DFT results

Calculations on Sr<sub>2</sub>Sc<sub>7</sub>Hf<sub>2</sub>In<sub>3</sub>C<sub>3</sub>O<sub>2</sub> (space group P4mm, tetragonal) with r²SCAN yield an E<sub>form</sub> of -1.22 eV/atom. Calculations on Ga<sub>2</sub>SiO<sub>5</sub> (space group P2<sub>1</sub>/m, monoclinic) with HSE yield an E<sub>form</sub> of -2.30 eV/atom. With HSE, we obtain for Y3ScO6 (space group R-3) an E<sub>form</sub> of -3.73 eV/atom. Calculations on SrB<sub>5</sub>C<sub>2</sub>N<sub>3</sub> (space group Cmcm, orthorhombic) with r²SCAN yield an E<sub>form</sub> of -0.89 eV/atom. Calculations on Rb<sub>3</sub>BAs<sub>2</sub> (space group Immm, orthorhombic) with r²SCAN+rVV10 yield an E<sub>form</sub> of -0.48 eV/atom. Calculations on Nb2O5 (space group C2/c) with r²SCAN yield an E<sub>form</sub> of -2.87 eV/atom. As measured, Nb2O5 (high-temperature form, P2/m) has a formation enthalpy of -454 kcal/mol, or -2.812 eV/atom (298 K). Calculations on CsCuSnO<sub>3</sub> (space group C2/c, monoclinic) with r²SCAN+rVV10 yield an E<sub>form</sub> of -1.42 eV/atom. With r²SCAN, we obtain for chalcopyrite ZnSiP<sub>2</sub> an E<sub>form</sub> of -0.40 eV/atom. When ZnSiP2 (I-42d) is measured, the formation enthalpy is -123.9 kJ/mol.